{"compound": "Al2Ga3InN6", "space_group": "C222, No. 21", "system": "(001) biaxial strain, ε = -1%", "method": "HSE", "computed E_gap [eV]": 3.08}
{"compound": "Ru", "space_group": "Im-3m", "method": "PBEsol+DMFT", "computed E_gap [eV]": 0.00, "experimental value": "Ru (phase not stated): band gap = 0 eV (a metal, no gap)"}
{"compound": "In2Ni4Au3", "space_group": "C2/m, No. 12", "system": "ε_biax = +2% in the (001) plane, all other strains zero", "method": "HSE03+SOC", "computed E_gap [eV]": 0.00}
{"compound": "zinc selenide", "space_group": "R3m, No. 160", "method": "revTPSS", "computed E_gap [eV]": 1.46, "experimental value": "ZnSe (F-43m): band gap = 2.8 eV (0 K)"}
{"compound": "Bi3Sr4Li4Sb", "space_group": "I4mm, No. 107", "system": "uniaxial strain ε = +0.75% along [100]", "method": "GW (G0W0@r2SCAN)", "computed E_gap [eV]": 1.49}
{"compound": "ordered FrZn0.5Cd0.5As", "space_group": "P-6m2, No. 187", "method": "HSEsol+SOC", "remark": "doubtful: so small a gap may close between the k-points", "computed E_gap [eV]": 0.06}
{"compound": "keatite (silica)", "space_group": "P4_32_12, No. 96", "system": "uniaxial strain ε = +1.5% along [001]", "method": "r²SCAN", "computed E_gap [eV]": 6.28, "experimental value": "unstrained SiO2 (quartz, P3121): band gap = 9.0 eV (approximate)"}
{"compound": "Heusler AlCo2Nb", "space_group": "Fm-3m, No. 225", "system": "spin spiral, turn angle 120°", "method": "GGA-PBEsol", "computed E_gap [eV]": 0.00}
{"compound": "In3O", "space_group": "P6322", "method": "LDA", "computed E_gap [eV]": 0.00}
{"compound": "ordered Sc2CS0.5Te0.25Se0.25", "space_group": "Imm2, No. 44", "method": "SG4", "computed E_gap [eV]": 0.00}
{"compound": "Nb12WO33", "space_group": "C2", "method": "GGA-PBEsol", "computed E_gap [eV]": 2.05}
{"compound": "COSe", "space_group": "R3m, No. 160", "method": "DD-PBE0", "computed E_gap [eV]": 7.30}
{"compound": "gallium antimonide", "system": "(001) biaxial strain, ε = -2.4%", "method": "mBJ", "computed E_gap [eV]": 0.91, "experimental value": "unstrained GaSb (zincblende, F-43m): band gap = 0.75 eV (300 K, direct)"}
{"compound": "BiSrO3", "space_group": "P2_1/c, No. 14", "system": "ε_biax = +3% in the (010) plane, all other strains zero", "method": "HSE", "computed E_gap [eV]": 1.13}
{"compound": "C18H14O2Se2", "space_group": "P-1", "system": "-1.5% biaxial strain in the (010) plane", "method": "evGW0@r2SCAN", "computed E_gap [eV]": 1.95}
{"compound": "Li3AsO4", "space_group": "P-43n", "system": "-1.5% biaxial strain in the (001) plane", "method": "HSE", "computed E_gap [eV]": 6.08}